Computed values

Calculations on Al4Ag2Cu3 [Imm2] with PET-OMat-S (machine-learned potential) yield a formation enthalpy of -0.08 eV/atom. With DFT (LDA), we obtain for a neutral Al vacancy (site 2 of 4) in Al7Ni5Rh2 [P2/m] (vs. pure elements, 28 atoms/cell) (remark: doubtful: it includes the strain energy of another functional's geometry) a formation energy of 2.96 eV.